Computed values

oxygen interstitial (O_i) in a-In-Ga-Zn-O with In:Ga:Zn = 3:1:2
functional: DD-PBE0
remark: a learned potential made the glass; not checked against measurements; it may sooner change its charge at some sites; a lower hop is often missed; the sites that gave a value needn't be typical
standard deviation over sites of the lowest single-hop barrier (charge -2, the spare oxide ion moves on): 0.38 eV

wurtzite gallium mononitride, calcium replacing gallium complexed with cadmium replacing gallium, M_tot = 1 μ_B at q = +1, M_tot = 0 μ_B at q = 0
functional: HSE06
remark: the spin is unsure; may be a broken-symmetry spin state; such barriers missed their lab check, and real ones can be far lower
classical thermal barrier for hole capture from the 1D configuration-coordinate model, starting charge state 0: 0.06 eV

a Ge dangling bond (backed by two Ge and one O) near the interface of SiO2 on Ge(001), 0.6 Å into the Ge from interface 1
functional: HSE06
remark: one site in one model; this method failed its lab check on Si and SiC; includes rebonding
configuration coordinate displacement ΔQ for the +1/-1 transition: 12.9 amu^½ Å

Cl_O in amorphous Ga-Zn oxide (Ga:Zn = 1:2), on O site, pre-defect bond distances 1.85 Å to Ga and 2.01/2.01/2.10 Å to Zn, EC − EF = 0, w.r.t. ½Cl2 and ½O2
functional: r2SCAN
remark: a learned potential made the glass; not checked against measurements; one site in one model; may include the glass's own relaxation; the ion has left its site, so it's more like an interstitial near a neutral vacancy
defect formation energy, q = -1: 2.13 eV